Calculated properties

Calculations on simple cubic elemental antimony (pressurized to 6 GPa) with PBE yield a mean carrier speed at the Fermi energy of 16.50 10⁵ m/s.

With rSCAN, we obtain for Heusler Co2MnSb in Fm-3m a mean carrier speed at the Fermi energy of 8.002 10⁵ m/s and a maximum local spin moment of 3.659 Bohr magnetons.

Calculations on GdYBi2 in R-3m (on the lattice of GdYSb2) with PBEsol+U yield a mean carrier speed at the Fermi energy of 7.257 10⁵ m/s and a maximum local spin moment of 7.083 Bohr magnetons.

Calculations on CeMg in Pm-3m with MS2 yield a mean carrier speed at the Fermi energy of 0.873 10⁵ m/s.